First-principles data

At the r²SCAN on HSE06 geometries level, a vacancy of Si in ZrSiO4 [I41/amd] (charge -1, spin 1/2, about C1 symmetry, nucleus: Zr with 8 O at 2.10 to 2.28 Å, 3.1 Å from the atom with the most spin) (remark: the state is in doubt; the isotropic part lacks core polarization; in a test radical the isotropic part was over 25% off the all-electron value) shows an axial ⁹¹Zr hyperfine coupling b (A∥ = a + 2b) of -0.63 MHz.

At the HSE06 hybrid DFT level, C at an interstitial site (C_i) in monoclinic zirconium(IV) oxide [P21/c] (charge +3, spin 1/2, about C1 symmetry, nucleus: Zr with 7 O at 2.03 to 2.25 Å and 1 C at 2.65 Å, 2.65 Å from the atom with the most spin) (remark: this charge is never the stable one; the isotropic part lacks core polarization) shows an axial ⁹¹Zr hyperfine coupling b (A∥ = a + 2b) of 0.71 MHz.

At the DD-PBE0 on HSE06 geometries level, Cu on Hf's site in HfZrO4 [Pc] (polar orthorhombic phase, Hf and Zr in alternate (001) planes, charge +2, spin 3/2, about C1 symmetry, nucleus: Zr with 7 O at 2.02 to 2.27 Å, 4.8 Å from the atom with the most spin) (remark: hardly checked against measurements for such a metal; a lower, rearranged state exists; the isotropic part lacks core polarization) shows an axial ⁹¹Zr hyperfine coupling b (A∥ = a + 2b) of -0.14 MHz.

At the r²SCAN on HSE06 geometries level, Zr on Si's site next to a vacancy of O in α-quartz SiO2 [P3221] (charge -1, spin 1/2, about C1 symmetry, nucleus: Zr with 3 O at 1.98 to 2.01 Å, part of the defect and with the most spin) (remark: hardly checked against measurements for such a metal; the orbital term is left out, and may be large; the isotropic part lacks core polarization; in a test radical the isotropic part was over 25% off the all-electron value) shows an axial ⁹¹Zr hyperfine coupling b (A∥ = a + 2b) of 19.7 MHz.

At the DD-PBE0 on HSE06 geometries level, a Zr-on-Si substitution (Zr_Si) in β-trisilicon tetranitride (charge -1, spin 1/2, about Cs symmetry, nucleus: Zr with 5 N at 2.02 to 2.70 Å, part of the defect and with the most spin) (remark: hardly checked against measurements for such a metal; the orbital term is left out, and may be large; the isotropic part lacks core polarization) shows an axial ⁹¹Zr hyperfine coupling b (A∥ = a + 2b) of -18.5 MHz.